{"compound": "amorphous HfO2 with 6.7 OH per nm²", "system": "HfCl4 adsorbed on a full inhibitor layer of 3-hexyne (bound by hexyne + H* → C6H11*; 2.5 per nm²), 1.19 nm² cell", "method": "HSE06-D3(BJ)//r2SCAN+rVV10", "remark": "not checked against measurements; one patch of a glass that a learned potential made", "molecular adsorption energy (negative if bound) [eV]": -1.60}
{"compound": "a-Si3N4 with an areal density of 4.3 per nm² for NH2 and 4.3 per nm² for NH", "system": "MoCl5 adsorbed on a full inhibitor layer of pinacolborane (bound by HBpin + H* → BC6H12O2* + H2; 1.7 per nm²), slab cell with a surface area of 1.16 nm²", "method": "rev-vdW-DF2//r2SCAN+rVV10", "remark": "not checked against measurements; one patch of a glass that a learned potential made; the slab has a lower form", "molecular adsorption energy (negative if bound) [eV]": -0.77}
{"compound": "bare Ru(0001)", "system": "tricarbonyl(trimethylenemethane)ruthenium adsorbed on a full inhibitor layer of benzenethiol (bound by PhSH → C6H5* + S* + ½ H2; 1.9 per nm²), less one molecule per cell,, 1.57 nm² cell", "method": "optB88-vdW//r2SCAN+rVV10", "remark": "not checked against measurements", "molecular adsorption energy (negative if bound) [eV]": -3.11}
{"compound": "bare Cu(111)", "system": "bis(ethylcyclopentadienyl)ruthenium adsorbed on a full inhibitor layer of butanethiol (bound by BuSH → C4H9S* + ½ H2; 6.1 per nm²), less one molecule per cell,, 1.48 nm² cell", "method": "optB88-vdW//r2SCAN+rVV10", "remark": "not checked against measurements", "molecular adsorption energy (negative if bound) [eV]": -1.03}